First-principles data

We ran one-shot HSE06 on r2SCAN+rVV10 orbitals and geometries on a free-standing (111) film of 5 cation layers cut from polar orthorhombic (Pca21) ZrO2 (polar axis c, with 1 HCl taken up on each face per 46 Å² cell) (remark: this method missed its lab check; it may have no barrier to the lower form; sensitive to the arrangement of H; only metastable; the k-mesh can miss a band edge) and found that its ionisation potential from the bulk valence band maximum at the positively polarised face is 7.18 eV and its ionisation potential from the bulk valence band maximum at the negatively polarised face is 9.69 eV.

We ran HSE06 on r2SCAN+rVV10 geometries on a slab model of the monoclinic HfO2 (001) surface (P21/c, free-standing, 6 cation layers) (no adsorbates) (remark: this method missed its lab check; the k-mesh can miss a band edge) and found that its ionization energy (IE) from the bulk VBM to the mean vacuum level of the two faces is 8.50 eV.

We ran HSE06 on r2SCAN+rVV10 geometries on a slab model of the monoclinic Hf0.5Zr0.5O2 (110) surface (P21/c, free-standing, 8 cation layers) (hafnium planes alternating with zirconium planes, each surface carrying 3 NH in place of 3 O per 38 Å² cell) (remark: this method missed its lab check; sensitive to the arrangement of H; the k-mesh can miss a band edge) and found that its ionization energy (IE) from the bulk VBM to the mean vacuum level of the two faces is 6.00 eV.